the loss of O⁻ from OsOCl2 on gas-phase electron attachment to leave neutral OsCl2 was studied in ωB97M-V//ωB97X-D3(BJ) (remark: not checked against measurements; unsure, as CCSD(T) disagrees), where its thermodynamic threshold (T = 0 K) equals 3.92 eV.
Within ωB97M-V//ωB97X-D3(BJ), the gas-phase dissociative electron attachment e⁻ + Rh(C5Me5)(CO) → Rh(CO) + C5Me5⁻ (remark: not checked against measurements; a ground state's spin is unsure) is found to have a thermodynamic threshold (T = 0 K) of 1.51 eV.
Within PBE0-D3(BJ)//ωB97X-D3(BJ), electron-impact ion-pair formation from gas-phase C2F giving CF⁺ and C⁻ (parent molecule: fluoroethynyl radical) (remark: not checked against measurements) is found to have a thermodynamic threshold (T = 0 K) of 13.43 eV.
the gas-phase dissociative ionization e⁻ + OsOCl → OsO + Cl⁺ + 2 e⁻ was studied in B2GP-PLYP-D3(BJ)//ωB97X-D3(BJ) (remark: not checked against measurements; a ground state's spin is unsure; lacks the spin-orbit correction), where its thermodynamic threshold (T = 0 K) equals 17.39 eV.
Within PBE0-D3(BJ)//ωB97X-D3(BJ), the gas-phase dissociative ionization e⁻ + MoCp(CO)(NO) → MoCp(CO) + NO⁺ + 2 e⁻ (remark: not checked against measurements; a ground state's spin is unsure) is found to have a thermodynamic threshold (T = 0 K) of 12.90 eV.
Within PBE0-D3(BJ)//ωB97X-D3(BJ), the loss of H⁻ from CF3CHFCHF2 on gas-phase electron attachment to leave neutral CHF2CFCF3 (parent molecule: 1,1,1,2,3,3-hexafluoropropane) (remark: not checked against measurements) is found to have a thermodynamic threshold (T = 0 K) of 3.51 eV.
electron-impact ion-pair formation from gas-phase GeClI giving GeI⁺ and Cl⁻ was studied in CCSD(T)//ωB97X-D3(BJ) (remark: not checked against measurements), where its thermodynamic threshold (T = 0 K) equals 7.54 eV.
Within ωB97M-V//ωB97X-D3(BJ), the electron-impact fragmentation of C2H5Br gas into a rearranged CH2BrCH2⁺ cation and the atomic anion H⁻ (parent molecule: bromoethane) (remark: not checked against measurements) is found to have a thermodynamic threshold (T = 0 K) of 11.02 eV.
Within r2SCAN-D4//ωB97X-D3(BJ), the gas-phase DEA channel Co(SiH3)(CO)2 + e⁻ → Co(CO)2 + SiH3⁻ (remark: not checked against measurements; the double hybrid and the other functionals disagree; a ground state's spin is unsure) is found to have a thermodynamic threshold (T = 0 K) of 0.52 eV.
Within r2SCAN-D4//ωB97X-D3(BJ), the gas-phase ion-pair formation e⁻ + SnCp2 → SnCp⁺ + Cp⁻ + e⁻ (remark: not checked against measurements) is found to have a thermodynamic threshold (T = 0 K) of 6.13 eV.
Within B2GP-PLYP-D3(BJ)//ωB97X-D3(BJ), dissociative ionization of gaseous ReI by electron impact to form Re⁺ + I + 2 e⁻ (remark: not checked against measurements; includes a large, rough spin-orbit shift; a ground state's spin is unsure) is found to have a thermodynamic threshold (T = 0 K) of 9.80 eV.
the gas-phase dissociative electron attachment e⁻ + SbCl2(SMe) → SbCl2 + SMe⁻ was studied in B2GP-PLYP-D3(BJ)//ωB97X-D3(BJ) (remark: not checked against measurements), where its thermodynamic threshold (T = 0 K) equals 0.81 eV.
Within PBE0-D3(BJ)//ωB97X-D3(BJ), the gas-phase dissociative ionization e⁻ + MoO2(OiPr) → MoO2⁺ + OiPr + 2 e⁻ (remark: not checked against measurements) is found to have a thermodynamic threshold (T = 0 K) of 13.12 eV.
Within r2SCAN-D4//ωB97X-D3(BJ), the gas-phase dissociative ionization e⁻ + InMe2(dmp) → InMe2⁺ + dmp + 2 e⁻ (dmp: 3-dimethylaminopropyl) (remark: not checked against measurements) is found to have a thermodynamic threshold (T = 0 K) of 8.84 eV.
the gas-phase electron-impact dissociative ionization e + MoF5 → MoF4⁺ + F + 2e was studied in r2SCAN-D4//ωB97X-D3(BJ) (remark: not checked against measurements), where its thermodynamic threshold (T = 0 K) equals 13.54 eV.
the gas-phase reaction e + YH2(NH2) → NH2⁺ + YH2 + 2e was studied in CCSD(T)//ωB97X-D3(BJ) (remark: not checked against measurements), where its thermodynamic threshold (T = 0 K) equals 15.54 eV.
Within PBE0-D3(BJ)//ωB97X-D3(BJ), the gas-phase dissociative ionization e⁻ + MoCp(CO)3 → Mo(CO)3⁺ + Cp + 2 e⁻ (remark: not checked against measurements) is found to have a thermodynamic threshold (T = 0 K) of 11.90 eV.
Within B2GP-PLYP-D3(BJ)//ωB97X-D3(BJ), the gas-phase dissociative ionization e⁻ + Te(vinyl) → Te + C2H3⁺ + 2 e⁻ (remark: not checked against measurements) is found to have a thermodynamic threshold (T = 0 K) of 11.21 eV.
the loss of Cl⁻ from AlCl(OH)2 on gas-phase electron attachment to leave neutral Al(OH)2 was studied in ωB97M-V//ωB97X-D3(BJ) (remark: not checked against measurements), where its thermodynamic threshold (T = 0 K) equals 1.59 eV.
the dissociative (e,2e) reaction of gas-phase HfH3Cl leading to neutral HfH3 and the Cl⁺ ion was studied in ωB97M-V//ωB97X-D3(BJ) (remark: not checked against measurements), where its thermodynamic threshold (T = 0 K) equals 18.61 eV.
the gas-phase ion-pair formation e⁻ + InMe(SH) → In(SH)⁺ + CH3⁻ + e⁻ was studied in ωB97M-V//ωB97X-D3(BJ) (remark: not checked against measurements), where its thermodynamic threshold (T = 0 K) equals 9.33 eV.
dissociative electron capture by gaseous GaCl2(NH2) to give GaCl(NH2)⁻ and atomic chlorine was studied in ωB97M-V//ωB97X-D3(BJ) (remark: not checked against measurements), where its thermodynamic threshold (T = 0 K) equals 2.01 eV.
Within PBE0-D3(BJ)//ωB97X-D3(BJ), the gas-phase dissociative ionization e⁻ + AlH(SiH3) → Al(SiH3)⁺ + H + 2 e⁻ (remark: not checked against measurements) is found to have a thermodynamic threshold (T = 0 K) of 9.50 eV.
Within ωB97M-V//ωB97X-D3(BJ), the gas-phase dissociative electron attachment e⁻ + Ni(CO)2(NCMe) → Ni(CO)2⁻ + MeCN (NCMe: acetonitrile) (remark: not checked against measurements; the double hybrid and the other functionals disagree) is found to have a thermodynamic threshold (T = 0 K) of 0.43 eV.
the loss of Cl⁻ from AlCl2(OH) on gas-phase electron attachment to leave neutral AlCl(OH) was studied in PBE0-D3(BJ)//ωB97X-D3(BJ) (remark: not checked against measurements), where its thermodynamic threshold (T = 0 K) equals 1.36 eV.
Within r2SCAN-D4//ωB97X-D3(BJ), the gas-phase dissociative ionization e⁻ + HfCl2(NMe2) → HfCl(NMe2)⁺ + Cl + 2 e⁻ (remark: not checked against measurements) is found to have a thermodynamic threshold (T = 0 K) of 11.83 eV.
the gas-phase dissociative ionization e⁻ + IrMeF → IrF + CH3⁺ + 2 e⁻ was studied in CCSD(T)//ωB97X-D3(BJ) (remark: not checked against measurements; includes a large, rough spin-orbit shift; a ground state's spin is unsure), where its thermodynamic threshold (T = 0 K) equals 12.71 eV.
Within PBE0-D3(BJ)//ωB97X-D3(BJ), the gas-phase dissociative ionization e⁻ + EtC≡CEt → CH3CH2CCCH2CH2⁺ (rearranged) + H + 2 e⁻ (parent molecule: 3-hexyne) is found to have a thermodynamic threshold (T = 0 K) of 10.63 eV.
the loss of F⁻ from MoFCl2 on gas-phase electron attachment to leave neutral MoCl2 was studied in B2GP-PLYP-D3(BJ)//ωB97X-D3(BJ) (remark: not checked against measurements), where its thermodynamic threshold (T = 0 K) equals 1.87 eV.
Within ωB97M-V//ωB97X-D3(BJ), the gas-phase DEA channel Sn(SiH3)4 + e⁻ → Sn(SiH3)3 + SiH3⁻ (remark: not checked against measurements) is found to have a thermodynamic threshold (T = 0 K) of 1.31 eV.
Within PBE0-D3(BJ)//ωB97X-D3(BJ), the gas-phase dissociative electron attachment e⁻ + Hf(CH2SiMe3)Cl3 → HfCl3 + CH2SiMe3⁻ (remark: not checked against measurements) is found to have a thermodynamic threshold (T = 0 K) of 2.78 eV.
the gas-phase ion-pair formation e⁻ + InMe(vinyl) → In(vinyl)⁺ + CH3⁻ + e⁻ was studied in PBE0-D3(BJ)//ωB97X-D3(BJ) (remark: not checked against measurements), where its thermodynamic threshold (T = 0 K) equals 8.54 eV.